{"compound": "3R-stacked bilayer WSe2 (AbA BcB)", "system": "biaxially strained by +1%, stacking written from the bottom layer up, anion sites capitalized", "method": "HSE06-D3(BJ) on r²SCAN+rVV10 geometries", "remark": "not checked against measurements", "electrostatic potential step Δφ across the slab (vacuum above minus below) [mV]": -47.4}
{"compound": "antiparallel bilayer of GaS on H-MoTe2 in AbA BaaB stacking", "system": "stacking order: bottom → top, anions: uppercase, in-plane lattices: strained to match", "method": "rev-vdW-DF2 in Quantum ESPRESSO on VASP's geometries", "remark": "not checked against measurements", "electrostatic potential step Δφ across the slab (vacuum above minus below) [mV]": -9.9}
{"compound": "parallel-aligned InSe homobilayer with AbbA-BccB stacking order", "system": "out-of-plane pressure of 2 GPa, stacking labeled bottom to top, anions in uppercase", "method": "rev-vdW-DF2", "remark": "not checked against measurements", "electrostatic potential step Δφ across the slab (vacuum above minus below) [mV]": -13.5, "interlayer shear frequency ωS in the rigid-layer model [cm-1]": 19.2, "interlayer breathing frequency ωLB in the rigid-layer model [cm-1]": 34.0, "avg. ESP at upper-layer atoms minus avg. ESP at lower-layer atoms [mV]": -14.4}
{"compound": "a bilayer of α-In2Se3 (fourfold side down) on α-In2Se3 (fourfold side up) in AcBbA BcCaB stacking", "system": "at -4% biaxial strain, sites lettered from the bottom, anions in capitals", "method": "rev-vdW-DF2", "remark": "not checked against measurements; a layer's own planes slip at some shifts, so it may keep its form only by symmetry", "electrostatic potential step Δφ across the slab (vacuum above minus below) [mV]": -16.7, "interlayer shear frequency ωS in the rigid-layer model [cm-1]": 10.8, "interlayer breathing frequency ωLB in the rigid-layer model [cm-1]": 20.7, "avg. ESP at upper-layer atoms minus avg. ESP at lower-layer atoms [mV]": -17.2}
{"compound": "bilayer of α-In2Se3-type Ga2S3 (fourfold side down) in AbBcA BaAcB stacking", "system": "bottom-up stacking notation, uppercase anions", "method": "optB86b-vdW", "remark": "not checked against measurements", "electrostatic potential step Δφ across the slab (vacuum above minus below) [mV]": -2773.3, "interlayer shear frequency ωS in the rigid-layer model [cm-1]": 16.0, "interlayer breathing frequency ωLB in the rigid-layer model [cm-1]": 29.1}
{"compound": "bilayer of WSSe (S-W-Se from the bottom) on MoSSe (S-Mo-Se from the bottom) midway between AbA BcB and AbA CaC stacking", "system": "stacking order: bottom → top, anions: uppercase, in-plane lattices: strained to match", "method": "optB86b-vdW", "remark": "not checked against measurements", "electrostatic potential step Δφ across the slab (vacuum above minus below) [mV]": 1424.5}
{"compound": "a parallel bilayer of H-MoTe2 in AbA BcB stacking", "system": "at +1% biaxial strain, sites lettered from the bottom, anions in capitals", "method": "optB86b-vdW", "remark": "not checked against measurements", "electrostatic potential step Δφ across the slab (vacuum above minus below) [mV]": -61.9, "interlayer shear frequency ωS in the rigid-layer model [cm-1]": 16.4, "interlayer breathing frequency ωLB in the rigid-layer model [cm-1]": 24.6, "K-point splitting of the top two valence bands [meV]": 71, "avg. ESP at upper-layer atoms minus avg. ESP at lower-layer atoms [mV]": -58.7}
{"compound": "an antiparallel bilayer of PtS2 in AbC AcB stacking", "system": "at -2% biaxial strain, sites lettered from the bottom, anions in capitals", "method": "rev-vdW-DF2", "remark": "not checked against measurements", "electrostatic potential step Δφ across the slab (vacuum above minus below) [mV]": 100.2, "interlayer shear frequency ωS in the rigid-layer model [cm-1]": 19.5, "interlayer breathing frequency ωLB in the rigid-layer model [cm-1]": 29.0, "avg. ESP at upper-layer atoms minus avg. ESP at lower-layer atoms [mV]": 92.5}